Simulation summary

Task: estimate the r²SCAN result for Te(Ir) in IrBa2O4 [I4/mmm, No. 139] (1 out of 5).
Answer: a 4.064 Å, unit-cell edge length c 13.37 Å, average bond length at the dopant site (6 nearest neighbors) 2.109 Å and ΔV/V (per-atom volumes) 2.797 %

Q: What does PBEsol give for Sn2CeMg [I-42m, No. 121]?
A: The mean atomic volume is 25 Å^3/atom.